Calculated properties

- a Ga vacancy near the interface of HfO2 on GaN(0001), 6.1 Å into the GaN from interface 1, the Ga face, (0001), of GaN against HfO2, at a site bonded to 4 N: HISS (remark: one site in one model; a metastable level in HSE06; a broken-symmetry spin state; the same calculation in HSE06 missed its lab check) transition level above valence band of GaN (+1/0) 1.28 eV
- interstitial O near the interface of Al2SiO5 on GaN(0001), 1.3 Å into the GaN from interface 2, the N face, (000-1), of GaN against Al2SiO5, bonded to 4 Ga at charge +2, bonded to 3 Ga at charge -2: HSE06 (remark: one site in one model; includes a wider rearrangement of the stack; the defect moves or rebonds away from this site; its depth differs with its charge; this method missed its lab check) transition level above valence band of GaN (+2/0) 1.41 eV, transition level below conduction band of GaN (+2/0) 1.80 eV, transition level above valence band of amorphous Al2SiO5 (+2/0) 2.36 eV, transition level below conduction band of amorphous Al2SiO5 (+2/0) 3.35 eV
- V_O carrying 2 extra H atoms near the Al2O3/GaN(0001) heterointerface, 4.8 Å into the amorphous Al2O3 from interface 1, the Ga face, (0001), of GaN against Al2O3: HSE06 (remark: one site in one model; this method missed its lab check) transition level above valence band of GaN (+2/0) 2.75 eV
- a Ga vacancy near the interface of pseudomorphic Al0.5Ga0.5N on GaN(0001), 1.6 Å into the GaN from interface 2, the N face, (000-1), of GaN against Al0.5Ga0.5N, at a site bonded to 4 N: TASK (remark: one site in one model; the same calculation in HSE06 missed its lab check) transition level above valence band of GaN (0/-1) 0.82 eV, transition level above valence band of GaN (-1/-2) 1.25 eV, transition level above valence band of GaN (-2/-3) 1.73 eV
- V_Al near the interface of coherently strained Al0.25Ga0.75N on GaN(0001), 3.5 Å into the Al0.25Ga0.75N from interface 2, the N face, (000-1), of GaN against Al0.25Ga0.75N, at a site bonded to 4 N: HISS (remark: one site in one model; a metastable level in HSE06; a broken-symmetry spin state; the same calculation in HSE06 missed its lab check) transition level above valence band of GaN (+1/0) 1.39 eV
- dangling bond on a Si atom bonded to three N, with F added, near the interface of Si3N4 on the polar orientations of GaN, 1.0 Å into the amorphous Si3N4 from interface 2, the N face, (000-1), of GaN against Si3N4: r2SCAN (remark: one site in one model; one charge is only metastable; the glass itself may hold the carrier; a lower structure may be missing; the carrier is trapped on other atoms nearby; the same calculation in HSE06 missed its lab check) transition level above valence band of GaN (+1/0) 0.23 eV
- dangling bond on a Ga atom bonded to three N, with S added, near the interface of SiO2 on the polar orientations of GaN, 0.7 Å into the GaN from interface 1, the Ga face, (0001), of GaN against SiO2: HISS (remark: one site in one model; a metastable level in HSE06; a lower structure may be missing; the passivant doesn't stay bonded at the defect; the defect moves or rebonds away from this site; its rebonding leaves an atom further out short of a bond; its depth differs with its charge; the same calculation in HSE06 missed its lab check) transition level above valence band of GaN (+5/+4) 2.60 eV